Calculated properties

[r2SCAN meta-GGA] K2Cd3GeP4 (#164): calculated band gap = 0.2 eV
[r2SCAN meta-GGA] Pr2MoC2 (P42/mnm): E_form = -0.2 eV atom⁻¹
[r2SCAN meta-GGA] BaAu2Zn3 (#12): magnetic moment = 0.0 Bohr magnetons per atom
[r2SCAN+rVV10] (01-18) Ga2S3 surface (#166) (remark: perhaps lowered by a distortion): surface energy γ = 0.3 J/m^2
[r2SCAN meta-GGA] Y3CuGe3 (#12): E_form = -0.9 eV atom⁻¹
[RPBE] (10-10) Nd5GaBi3 surface (#193): DFT-RPBE adsorption energy E_ad of molecularly adsorbed CO2 = -1.16 eV
[HSE06 hybrid DFT] Ag8InGa7O16 (R-3m): E_form = -1.2 eV atom⁻¹
[r2SCAN+rVV10] CaCu2Si2 (#139): E_form = -0.4 eV atom⁻¹
[r2SCAN, against HSE06's band edges] Al2SnO5 (Cmcm), Ba on Sn's site: position of the defect's donor level below E_CBM = 3.54 eV
[r2SCAN+rVV10] Mg3Hg2Se5 (Imm2), (152) surface: surface energy γ = 0.5 J/m^2
[r2SCAN meta-GGA] (11-21) CeIr3B2 surface (#191): surface energy γ = 1.9 J/m^2
[r2SCAN+U] weberite-type Ag2NiCrF7 (remark: the magnetic order is undecided): largest local moment = 2.41 Bohr magnetons, μ_0M_s = 0.00 T, E(lowest non-FM order) − E(FM) = -3 meV per magnetic atom